First-principles data

Formula  Space group  Case  Method  Theoretical VBM–CBM gap [eV]
BaSbCl  P21/m  no spin  HSEsol  0.0
MgRb₂F₄  #227  -  HSE06  7.9
LiScS2  P2/m  -  HSE06  2.2
Be₃OF₄  #10  -  HSE06  10.1
BeLiRbF₄  #33  -  DD-RSH-CAM with spin-orbit coupling  14.0
TlScLi₂  #216  -  r2SCAN  0.0
CrAgTl₂F₆  #225  -  PBE  1.3
LaBaTlI₆  #149  -  r2SCAN  3.4
LaMoO4Cl  Pc  -  HSE06  4.1
InLa₂Se₄Cl  #12  -  HSE06  1.3
RaLiSeF  #166  -  HSE06  3.5
InGeAsSe  #164  -  r2SCAN+rVV10  0.5
NbOF₃  #63  -  HSE06  4.0
InIr₂Y  #225  -  r2SCAN  0.0
PdRb₂F₅  #123  -  r2SCAN  1.1
In₂Ba₇Se₆F₈  #12  -  GW (G₀W₀@r2SCAN)  2.8
Sc₃Cu₂CsTe₆  #12  -  HSE06  0.8
Bi₂RbBrF₆  #12  -  DD-r2SCANH with spin-orbit coupling  5.4
Hg₆CaF₈  #166  -  r2SCAN+rVV10  1.6
CuMoSi₂  #129  -  r2SCAN  0.0
SnAu₂HgSe₄  #23  -  HSE06  1.4
CdPb₂O₂Br₂  #12  -  r2SCAN+rVV10  2.5
Bi3O3(OH)S  Cmc21  -  HSE06  1.8
RbTlAg2I6  P1  -  HSE06  1.7
ZnKSb  #194  -  HSE06  1.2
CuNa₂As  #63  -  DD-r2SCANH with spin-orbit coupling  1.4
Ba₄Sb₂O  #107  start: r²SCAN  GW (G₀W₀@r2SCAN)  1.5
VCuK₂Se₄  #70  -  HSE06  1.9
ReHgCuO₄  #216  -  HSE06  3.2
Sn₃Ge₂Br₈  #164  -  HSE06  0.4
VTi₂FeO₇  #9  -  r2SCAN+U  1.6
GaNaCs₂Br₆  #225  -  HSE06  2.7